DFT results

r²SCAN predicts that CoPt in contact with amorphous Al2O3 (remark: a learned potential made the glass; this method failed a lab check: effective work function on HfO₂) has an effective work function of 5.002 eV.